Simulation summary

When a freestanding (101)-oriented Hf₀.₅Zr₀.₅O₂ thin film 8 cation layers thick, cut from the ferroelectric orthorhombic Pca2_1 phase (-3% in-plane biaxial strain, no adsorbates, polar axis along [001], Hf and Zr on alternating planes) is calculated with r²SCAN+rVV10 (remark: not checked against measurements; it may have no barrier to the lower form; only metastable), the mean bond length of oxygen with 2 cation neighbours on the negatively polarised face is 1.98 Å, the avg. O Bader charge (bound to 2 cations, negative polar face) is -1.23 e, the mean bond length of oxygen with 3 cation neighbours on the negatively polarised face is 2.10 Å and the avg. O Bader charge (bound to 3 cations, negative polar face) is -1.30 e.
We ran r²SCAN+rVV10 on a free-standing (011) film of 8 cation layers cut from polar orthorhombic (Pca21) ZrO2 (polar axis c, at -1.5% biaxial strain, bare) (remark: not checked against measurements; it may have no barrier to the lower form; only metastable) and found that its mean bond distance from O to its 2 nearest-neighbor cations at the surface the polarization points toward is 2.01 Å, its mean QTAIM charge of O with 2 nearest-neighbour cations at the polarisation's positive face is -1.27 e, its mean bond distance from O to its 3 nearest-neighbor cations at the surface the polarization points toward is 2.15 Å and its mean QTAIM charge of O with 3 nearest-neighbour cations at the polarisation's positive face is -1.34 e.